MgZnGeS4 (I-4, No. 82)
functional: HSE
E_form: -0.85 eV atom⁻¹

lead scandium tantalum oxide (Pb2ScTaO6) (P4/mmm, No. 123), on the lattice of Pb2AlTaO6
functional: HLE17
computed band gap: 1.88 eV

PbC2Si5 (Cm, No. 8)
functional: HSE
computed band gap: 0.00 eV

GaZn5 intermetallic (P-6m2, No. 187)
functional: BLYP
near-Fermi-level density of states (DOS, window half-width ≈ 0.2 eV): 0.238 states/eV per atom

BaCuInSi2 (barium copper indium silicide) (I-4m2, No. 119)
functional: GGA-PBEsol
K_0: 70 GPa

Sc2Rh4ZnGa intermetallic (P4/mmm, No. 123)
functional: MACE-MPA-0 (machine-learned potential)
stiffness matrix element C44: 87.58 GPa
ν (Hill average): 0.311
polycrystalline longitudinal sound velocity: 5.450 km s⁻¹
polycrystalline transverse sound velocity: 2.855 km s⁻¹
θ_D from elastic constants: 384.1 K

BaSrTe2O8 (R-3, No. 148)
functional: GGA-PBEsol
K_0: 40 GPa

LaAu2Cd intermetallic (Fm-3m, No. 225)
functional: rev-vdW-DF2
remark: doubtful: it includes the strain energy of another functional's geometry
E_form: -0.68 eV atom⁻¹

CuAu-ordered InGaP2 (P-4m2, No. 115), +0.5% uniaxial strain along [001]
functional: rVV10
volume per atom: 23.9 A^3/atom

Ru2InSn (P4/mmm)
functional: HSE
computed band gap: 0.00 eV

zincblende aluminum monophosphide (F-43m, No. 216), -0.5% biaxial strain in the (110) plane
functional: r²SCAN
E(ε) − E(0): 0.616 meV per atom
half-trace of the in-plane stress tensor (compression negative): -0.963 GPa

beta-silver tetraiodocadmate (I-42m, No. 121)
functional: GFN1-xTB (tight binding)
lowest ω_opt(Γ) (< 0 if imaginary): 36.90 1/cm

YScC (yttrium scandium carbide) (P2/m, No. 10)
functional: MS-B86bl
volume per atom: 20.8 A^3/atom

KLiTl2O2 (Cm)
functional: GGA-PBEsol
E_form: -1.02 eV atom⁻¹

MgHfPtZn intermetallic (F-43m, No. 216), -1.5% biaxial strain in the (001) plane
functional: optB86b-vdW
volume per atom: 16.8 A^3/atom

Sr6ZrO8 (strontium zirconium oxide) (Fm-3m, No. 225)
functional: GGA-PBEsol
isotropic shear modulus μ (Hill approximation): 58.51 GPa
VRH Young's modulus: 145.1 GPa
stiffness matrix element C11: 176.7 GPa
stiffness matrix element C12: 51.11 GPa
stiffness matrix element C44: 55.84 GPa

In2Al4P3Sb3 (P3m1, No. 156)
functional: GGA-PBEsol
E_form: -0.21 eV atom⁻¹

Au2InSn (I-4m2)
functional: GGA-PBEsol
ρ: 12.77 g/cm³
average nearest-neighbor distance: 3.014 Å
unit-cell edge length a: 4.262 Å
lattice constant c: 8.983 Å
mean In-site bond distance (CN = 12): 3.069 Å

SrLaIr intermetallic (Cmcm, No. 63)
functional: MACE-MPA-0 (machine-learned potential)
lowest ω_opt(Γ) (< 0 if imaginary): 24.64 1/cm

BaBeSbH (P3m1, No. 156)
functional: r²SCAN0
computed direct band gap: 3.533 eV

Sr2YAlAg2Se6 (Cm)
functional: SevenNet-l3i5 (machine-learned potential)
isotropic shear modulus μ (Hill approximation): 20.62 GPa
VRH Young's modulus: 54.48 GPa
ν (Hill average): 0.321
polycrystalline longitudinal sound velocity: 3.804 km s⁻¹
polycrystalline transverse sound velocity: 1.953 km s⁻¹
θ_D from elastic constants: 222.4 K

hafnium zirconate (HfZrO4) (P-4m2, No. 115)
functional: LDA
computed direct band gap: 4.230 eV

PtCuIn4 intermetallic (I422, No. 97)
functional: GGA-PBEsol
volume per atom: 19.5 A^3/atom

Zr2Ir3Cd2 intermetallic (R-3m, No. 166)
functional: optB88-vdW
computed band gap: 0.00 eV

Zn2InNO2 (Cmc21)
functional: GGA-PBEsol
remark: doubtful: the gap is so narrow that the bands may be inverted
m_e*: 0.05 m_0

CaAl2Te4 (calcium aluminum telluride) (I422, No. 97)
functional: r²SCAN
computed direct band gap: 1.857 eV

Ti3Ir2Pt intermetallic (P4/mmm, No. 123)
functional: PET-OMAD-S (machine-learned potential)
isotropic shear modulus μ (Hill approximation): 76.78 GPa
VRH Young's modulus: 205.9 GPa
stiffness matrix element C11: 338.7 GPa
stiffness matrix element C12: 131.6 GPa
stiffness matrix element C13: 166.9 GPa
stiffness matrix element C33: 330.8 GPa

Ga3Al2P2Sb3 (R3m, No. 160)
functional: HISS
computed band gap: 1.05 eV

CaPb2I6 (calcium lead iodide) (C2/m, No. 12)
functional: HSE
computed direct band gap: 3.399 eV

Hf5Cr intermetallic (Cmmm, No. 65)
functional: HSE
near-Fermi-level density of states (DOS, window half-width ≈ 0.2 eV): 0.805 states/eV per atom

NbFeCoSi (niobium iron cobalt silicide) (F-43m, No. 216)
functional: BEEF-vdW
lowest ω_opt(Γ) (< 0 if imaginary): 209.4 1/cm

Sr2IrZn intermetallic (Amm2, No. 38)
functional: r²SCAN
electron-phonon coupling parameter: 0.212
electronic mean free path at T = 300 K: 10.71 nm